When Pt3B (Pnma) is calculated with PBEsol, the DOS within ~0.4 eV of EF is 0.511 states/eV per atom.
When Nb2C (Pnma) (+2.25% biaxial strain in the (001) plane) is calculated with LDA, the DOS within ~0.4 eV of EF is 0.502 states/eV per atom.
When monoclinic titanium tin platinum sulfide TiSn₂PtS₈ (P2/m, No. 10) is calculated with optB88-vdW, the DOS within ~0.4 eV of EF is 0.172 states/eV per atom.
When orthorhombic gold copper oxide AuCuO (Cmme, No. 67) (lattice fixed to that of InCuO) is calculated with PBE (remark: doubtful: it relaxed to a cell whose proportions differ from the given one's by over 8%), the DOS within ~0.4 eV of EF is 0.307 states/eV per atom.